Simulation summary

CCSD(T) with measured sublimation enthalpies and rev-vdW-DF2's formation energy of the solid predicts that the reaction WOF4(g) + 5/2 Si2H6(g) → WSi2(s) + 2 SiF2(g) + SiO(g) + 15/2 H2(g) has a reaction enthalpy ΔH at T = 298 K of -1.38 eV.
r2SCAN ΔSCF on r2SCAN+rVV10 geometries predicts that a P atom (bonded to 3 Cl, and to Rh of the surface) of intact adsorbed PCl3 on bare Rh(111) (coverage 1.01 per nm²) (remark: its lab check passed, but had no case like this; at best metastable, as a reacted form is lower) has a P 2p3/2 core-level binding energy (CLBE, Fermi-level reference, aligned to one measured peak) of 131.99 eV.
DFT-r2SCAN gives the Cu-doped Σ5 (001) twist grain boundary of fcc Ir (1.35 solute atoms/nm²) (remark: this method missed its lab check) a lowest segregation energy E_seg,min with respect to the most stable solute site in bulk Ir (negative if bound) of -0.27 eV.
DFT-HSE06 gives interstitial H in amorphous In-Ga-Sn oxide (In:Ga:Sn = 4:1:1) (155-atom sample no. 4, Fermi level at the conduction band minimum, against ½H2) (remark: a learned potential made the glass; not checked against measurements) a ΔEf of the most stable configuration among the sites, q = +1 of -1.64 eV and a ΔEf(q = -1) at the lowest-energy site, with q = -1 limited to the hydride of 0.97 eV.
DFT-r2SCAN predicts that the Cl-for-O substitution in amorphous Ga-Zn oxide with 2 Ga to every 1 Zn (O site, d(O–Ga) = 1.83, 1.84 Å and d(O–Zn) = 2.02 Å in the pristine structure, EF = E_CBM, chemical potentials from ½Cl₂ and ½O₂) (remark: a learned potential made the glass; not checked against measurements; one site in one model; includes a lasting rearrangement of the glass) has a formation energy of the defect in the +1 charge state of 1.71 eV and a formation energy of the defect in the -1 charge state of 2.56 eV.
HSE06 on r2SCAN geometries gives an O atom (bonded to 1 Ga and 3 Zn; 2.92 Å from the defect) at an O vacancy (charge 0; the missing O was bonded to 4 Zn; nearest metals Zn at 1.7 Å, Zn at 1.8 Å, Zn at 2.0 Å, Zn at 3.1 Å and Zn at 3.3 Å) in amorphous gallium zinc oxide with an atomic Ga:Zn ratio of 1:2 (remark: such values missed their lab check; a learned potential made the glass) a ¹⁷O quadrupolar coupling constant C_Q of 3.70 MHz.
HISS predicts that a regular Si atom (as a self-trapping site) near the interface of SiO2 on the polar faces of 4H-SiC (SiO₂/4H-SiC interface #1 (Si-face, (0001)), 1.4 Å on the amorphous SiO₂ side, bonded to 4 O) (remark: one site in one model; shallow levels aren't counted) has a charge state stable throughout the bandgap of 4H-SiC of 0.00 e.
r2SCAN-D4/SMD//B3LYP-D4 gives the reaction SiH₂(SiH₃)-SiH₃ + F⁻ (Si-Si cleavage, aqueous, Si cluster model) (4 additional explicit water molecules, 1 M etchant, associative mechanism) (remark: this method missed its lab check) a G_rel of the product complex (25 °C, reference: infinitely separated reactants) of -17.0 kJ mol⁻¹.
r2SCAN+rVV10 gives the band of the twist of CH2 bonded to C and two Mo (mixed with the twist of CH2 bonded to C and three Mo; rock of CH2 bonded to C and two Mo; one mode per cell) at the reacting site after the step Et* → CH2=CH2* + H* (earlier: Et is adsorbed alone) on clean Mo(110) (in-plane cell area of 1.1 nm²) (remark: such values missed their lab check in r2SCAN+rVV10; the product may have lower forms) an ω_harm of 1128 cm⁻¹.
optB88-vdW//rev-vdW-DF2 gives a SiHI₂ adsorbate on Si-terminated CoSi₂(111) bearing 5.4 Co atoms nm⁻² (in-plane cell area 1.12 nm²) (remark: the same calculation in rev-vdW-DF2 missed its lab check on clean surfaces) a reaction energy to form it from the gases HI, SiH₄ and H₂ of -4.44 eV.
HISS predicts that Mg_Ge in hexagonal GeO₂ (net magnetization 4 μB (q = +2), 3 μB (q = +1), metastable geometry for q = +1) (remark: it has rearranged away from the named sites; the same atoms are lower as another defect; the spin is unsure; such values missed their lab check) has a Franck–Condon shift dFC in charge state +2, from the geometry of charge state +1 of 1.30 eV, a Huang–Rhys S of the final charge state +2 after a vertical transition at the geometry of charge state +1 of 40, an accepting-mode phonon energy ħΩ for charge state +2, along the +2/+1 configuration coordinate of 28 meV, a Franck–Condon shift dFC in charge state +1, from the geometry of charge state +2 of 1.42 eV, a Huang–Rhys S of the final charge state +1 after a vertical transition at the geometry of charge state +2 of 37 and an accepting-mode phonon energy ħΩ for charge state +1, along the +2/+1 configuration coordinate of 33 meV.
DFT-HSE06 predicts that Hᵢ in galena (PbS) has a r_min(H–S), charge state q = +1 of 1.36 angstrom and a r_min(H–Pb), charge state q = -1 of 2.25 angstrom.
r2SCAN with HSE06 band edges gives interstitial B in zinc-blende ZnS (space group F-43m) (remark: a lower state may be missing; a further charge may be stable) an upper limit of the stable charge-state range of 3 e and a lowest value of q among the stable charge states of -1 e.
LDA on rescaled PBEsol geometries gives the (112̄7) facet of Ti (space group P6₃/mmc, no. 194) (off-cut from (0001), not reconstructed) (remark: not checked against measurements) a WF of 3.8 eV. In experiments on Ti (hcp, P63/mmc), the work function is 4.33 eV.
r2SCAN+rVV10 predicts that the reaction O-SiH3* + OH → O-SiH2* + H2O (hydrogen abstraction by a radical; following O-H* + SiH3(NiPr2) → O-SiH3* + HNiPr2; the grafted Si is bonded to one O of the surface) on OH-terminated α-cristobalite SiO₂(101) with 4.9 OH nm⁻² as single silanols (in-plane supercell area of 1.63 nm²) has an outward dipole moment change Δμ per cell after the reaction step, relative to the surface before it, excluding any gas-phase product of -0.05 e Å.
LAK on r2SCAN geometries predicts that an O atom (bonded to 2 In and 1 Ga at 1.85 to 2.19 Å) in amorphous In-Ga-Zn oxide (In:Ga:Zn = 2:3:1) (defect-free, quenched sample 3) (remark: such values missed their lab check; a learned potential made the glass) has a ¹⁷O quadrupolar coupling constant C_Q of 5.43 MHz.